Computed values

Ti2Bi2O7 [#92] by r2SCANh → clamped-ion dielectric permittivity ε(∞) 6.14, frequency of the lowest-lying optic mode at the zone centre -53 cm-1, highest zone-centre phonon wavenumber with the longitudinal-optical (LO) correction 807 cm-1
WHfCs2B2O9 [#20] by r2SCAN → clamped-ion dielectric permittivity ε(∞) 2.69, frequency of the lowest-lying optic mode at the zone centre 22 cm-1, highest zone-centre phonon wavenumber with the longitudinal-optical (LO) correction 1428 cm-1
MoFe2O6 [#60] by PBEsol+U, on the structure from r2SCAN+U → clamped-ion dielectric permittivity ε(∞) 9.42
Ti2HgSrO6 [#105] by r2SCANh → clamped-ion dielectric permittivity ε(∞) 5.78, frequency of the lowest-lying optic mode at the zone centre -91 cm-1, highest zone-centre phonon wavenumber with the longitudinal-optical (LO) correction 798 cm-1
Al9Mg5YC10 [#1] by r2SCANh → clamped-ion dielectric permittivity ε(∞) 7.63, frequency of the lowest-lying optic mode at the zone centre 151 cm-1, highest zone-centre phonon wavenumber with the longitudinal-optical (LO) correction 825 cm-1
ordered In0.4Al0.6As [#36] by r2SCANh → clamped-ion dielectric permittivity ε(∞) 8.87, frequency of the lowest-lying optic mode at the zone centre 56 cm-1, highest zone-centre phonon wavenumber with the longitudinal-optical (LO) correction 381 cm-1
Na6SrCaFe4P6O24 [#148] by HSE06, on the structure from r2SCAN+U → clamped-ion dielectric permittivity ε(∞) 2.70
FeKO2 [#33] by HSE06, on the structure from r2SCAN+U → clamped-ion dielectric permittivity ε(∞) 3.46
TaLiCs2O4 [#36] by r2SCANh → clamped-ion dielectric permittivity ε(∞) 2.77, frequency of the lowest-lying optic mode at the zone centre 37 cm-1, highest zone-centre phonon wavenumber with the longitudinal-optical (LO) correction 884 cm-1
CrBeO4 [#82] by r2SCAN+U → clamped-ion dielectric permittivity ε(∞) 3.12, frequency of the lowest-lying optic mode at the zone centre 111 cm-1, highest zone-centre phonon wavenumber with the longitudinal-optical (LO) correction 1067 cm-1
SnCdK2TeSeS2 [#1] by r2SCANh → clamped-ion dielectric permittivity ε(∞) 4.94, frequency of the lowest-lying optic mode at the zone centre 40 cm-1, highest zone-centre phonon wavenumber with the longitudinal-optical (LO) correction 357 cm-1
ordered Sn0.5Ge0.5Se [#198] by r2SCANh → clamped-ion dielectric permittivity ε(∞) 11.03, frequency of the lowest-lying optic mode at the zone centre 26 cm-1, highest zone-centre phonon wavenumber with the longitudinal-optical (LO) correction 218 cm-1